First-principles data

| Crystal | Symmetry | System | Theory | Result |
|---|---|---|---|---|
| ZrS2 | - | sheet, two layers, turned 180°, S over a deeper S | LDA (VWN) | computed smallest direct gap 1.509 eV |
| ordered Cd0.5Hg0.5S | Pca21 | periodic 2/2 multilayer | DFT-r2SCAN | volume 26 Å³/atom |